First-principles data

compound  symmetry  case  method  volume [Å³/atom]
Be11Fe6Y2  R-3m  no spin  r²SCAN  11
Li3PS4  P6_3mc  -  r²SCAN+rVV10  19